DFT results

| formula | symmetry | theory | remark | result |
|---|---|---|---|---|
| Fe2AlB2 | P4/mbm | r2SCAN | - | elastic constant C11 499 GPa; elastic constant C12 135 GPa; elastic constant C13 148 GPa; elastic constant C33 442 GPa; elastic constant C44 179 GPa; elastic constant C66 176 GPa |
| LiPm2FeO6 | R-3 | r2SCAN+U | - | electric field gradient V_zz at O 8.01 ×10²¹ V/m²; η of the EFG at O 0.25; absolute value of eQV_zz/h at the oxygen nucleus 4.96 MHz; frequency of the uppermost O NQR line 1.47 MHz |
| ZrPdCuGa | F-43m | r2SCAN | - | Fermi-level DOS projected onto Zr 4d orbitals (per eV per Zr atom) 0.69; Fermi-level DOS projected onto Pd 4d orbitals (per eV per Pd atom) 0.16; Fermi-level DOS projected onto Cu 3d orbitals (per eV per Cu atom) 0.14; Fermi-level DOS projected onto Ga 4s orbitals (per eV per Ga atom) 0.014; Fermi-level DOS projected onto Ga 4p orbitals (per eV per Ga atom) 0.25 |
| PtS2 | R-3m | r2SCAN+rVV10 | - | electron effective mass 0.46 m₀ |
| Cu3AuF8 | P-1 | r2SCAN | - | net magnetic moment μ 0.00 μ_B/atom |
| Ba2Sc2Bi2S | I4/mmm | r2SCAN+rVV10 | - | absolute value of eQV_zz/h at the scandium nucleus 28.9 MHz; frequency of the uppermost Sc NQR line 6.08 MHz; electric field gradient V_zz at Bi 0.62 ×10²¹ V/m²; η of the EFG at Bi 0.00; absolute value of eQV_zz/h at the bismuth nucleus 6.34 MHz; frequency of the uppermost Bi NQR line 1.06 MHz |
| MnPd2Zn | I4/mmm | r2SCAN | - | mean imaginary dielectric constant ε₂ due to interband transitions at wavelengths of 800 to 2500 nm 44 |
| Ba3BiO6 | P2_1/c | r2SCAN | - | Bader partial charge averaged over Ba sites 1.59 e; Bader partial charge averaged over Bi sites 2.57 e; Bader partial charge averaged over O sites -1.22 e |
| β-Ca2SiO4 | - | r2SCAN | - | electric field gradient V_zz at Si 1.51 ×10²¹ V/m²; η of the EFG at Si 0.66 |
| Co2Rh3 | Immm | r2SCAN | - | highest spin moment in any atom-centred sphere 2.15 Bohr magnetons |
| Ho2Au5F21 | P-1 | HSE06 | 4f levels left out | calculated minimum direct energy gap 4.02 eV; calculated SOC-corrected band gap 3.88 eV; calculated direct gap E_g,dir with spin-orbit coupling included 3.88 eV |
| Sr2As2S5 | Pca2_1 | r2SCAN with spin–orbit coupling | - | SOC-induced valence-band spin splitting 0.00 meV; conduction-electron spin splitting 0.00 meV |